Compound & Space group & Theory & Remark & Result \\
\hline
rhombohedral MgLi$_{2}$Ge$_{2}$Te$_{2}$Se$_{2}$ & R$\bar{3}$m & r²SCAN+rVV10 & - & volume 23 Å³/atom \\
Zn(OH)2·H2O & P31c & r2SCAN & without LO-TO splitting & highest-frequency Γ mode without LO–TO splitting 3708 1/cm \\